First-principles data

| Formula | Space group | Case | Theory | Electron work function [eV] | experiment |
|---|---|---|---|---|---|
| Tc2MnB(112) surface | Cmcm | - | r2SCAN | 4.63 | - |
| MnPt4Ag(113) surface | P4/mmm | - | r2SCAN | 5.09 | - |
| CrTe(10-10) surface | P63/mmc | - | r2SCAN | 4.46 | - |
| Pd3S2(10-11) surface | R32 | - | r2SCAN | 4.90 | - |
| CoSi(100) surface | P21/c | spin-unpolarized | r2SCAN | 5.04 | CoSi (P213): work function = 4.87 eV (polycrystal) |
| ZnV3O4 | Pm-3m | (112) surface | r2SCAN | 3.77 | - |
| Na2ZnSn(110) surface | Cmcm | - | r2SCAN | 3.00 | - |
| Mn2NbGa(110) surface | Fm-3m | - | r2SCAN+rVV10 | 4.39 | - |
| CuAl(100) surface | P213 | - | PBEsol | 4.37 | - |
| MoCr2Mn2(105) surface | I4/mmm | - | r2SCAN+rVV10 | 4.70 | - |
| WRe3(201) surface | P42/mmc | - | r2SCAN | 4.72 | - |
| Ti3C(10-12) surface | P63/mmc | - | r2SCAN | 3.43 | - |
| NbWO4 | I41md | (110) surface | r2SCAN | 4.96 | - |
| Ti2Fe2GaC3(10-10) surface | P63/mmc | spin-unpolarized | PBEsol | 4.25 | - |
| InSn2Sb(012) surface | Pmmn | - | r2SCAN+rVV10 | 4.13 | - |
| NiPd6Sb(100) surface | P4/nmm | - | r2SCAN | 4.76 | - |